Formula  Space group  Case  Theory  Remark  Ionisation energy [eV]
Ag2HfCl6  -  neutral Cl vacancy in a sheet, 36-atom cell  r²SCAN  -  5.3
Cs2BaI4(010) surface  C2/m  d_slab = 12.7 Å  r2SCAN+D4  -  5.6
SrTeF6(100) surface  C2/m  d_slab = 8.9 Å  GGA-PBEsol  -  7.4
MgHg3Te4(11-20) surface  R3m  d_slab = 4.6 Å  HSE  -  5.6
MgCdSTe(11-20) surface  R3m  d_slab = 6.5 Å  N12  -  5.3
PtTeCl2  -  neutral Pt vacancy in a sheet, 32-atom cell  HISS  doubtful  7.3
Hf5S7Se3  Cm  sheet, 2-layer stack  HSE06+D3(BJ)  -  6.5
Pb3Sn2Se5(11-20) surface  R-3m  d_slab = 8.5 Å  HSE  -  4.7
RbBS2(10-11) surface  R-3c  d_slab = 11.2 Å  HSE  -  5.7
CsAcS2  R3m  (11-20) surface, 8.8 Å film  mBEEF  -  4.4
Hf3S3Se2Te  Cm  sheet, 2-layer stack  r2SCAN-L  doubtful  5.2
Ba3In2O4S2  I4/mmm  (101) surface, 4.2 Å film  r²SCAN  -  5.0